compound  space group  system  theory  remark  result  experiment
PdAu2Ag  P2/m  Mg substituting for Au (next to 2 Ag, 6 Au and 4 Pd), 12.5% Mg  revPBE  -  D(E) averaged from about 0.4 eV below to about 0.4 eV above EF 0.287 states/eV per atom  -
KI  Fm-3m  (001) surface, 10.5 Å film  DFT-PBEsol  -  surface energy γ 0.10 J/m²  surface energy 0.139 J/m² ((001) face, extrapolated to 0 K, cleavage or contact angle)
SnSi2Ge3  P3m1  -  DFT-PBE  -  cell parameter a 4.104 Å; length of lattice vector c 10.10 Å  -
B4PN3  P-43m  -  DFT-PBEsol  -  hole effective mass (harmonic mean over directions) 0.416 m0; mixing energy relative to BN and BP in the F-43m structure 487.0 meV per atom; arithmetic mean of the Voigt and Reuss shear moduli 266.6 GPa; Young's modulus (Voigt–Reuss–Hill average) 608.7 GPa; highest Gamma-point phonon wavenumber of the calculated cell 1168 1/cm  -
ordered Mg0.6Zn0.4O  C2/m  -  SevenNet-0 (machine-learned potential)  -  volume per atom 9.9 Å³/atom  -
Al5NP4  Imm2  (100) surface, 7.5 Å film  HSE06@PBE  -  EA 3.89 eV  -
MgNSe3  R-3  -  PBEsol+D3(BJ)  doubtful: it includes the strain energy of another functional's geometry  formation enthalpy -0.08 eV per atom  -
BiSb5Se2Te7  Cm  two-dimensional (2D) nanosheet, 1 layer thick  rev-vdW-DF2  -  hole effective mass (harmonic mean over directions) 0.353 m0  -